Computed values

compound  symmetry  case  method  remark  result
InB₃N₄  Cm, No. 8  -  DFT-LDA  doubtful: it includes the strain energy of another functional's geometry  formation energy -0.9 eV/atom
Ru₂CoPtNi₂  P4mm, No. 99  -  PET-OMat-S (machine-learned potential)  -  formation energy 0.1 eV/atom
Ag₃CuBr₈  R3̄m, No. 166  under an applied pressure of 4 GPa  revTPSS  -  density of states within about 0.4 eV of the Fermi level 0.751 states/eV per atom
W3VS8  P-6m2  -  rev-vdW-DF2  -  density 6.701 g/cm³; mean distance to the nearest neighbour 2.400 Å; lattice constant a 3.168 Å; lattice constant c 24.48 Å; mean distance from the V site to its 6 nearest neighbours 2.353 Å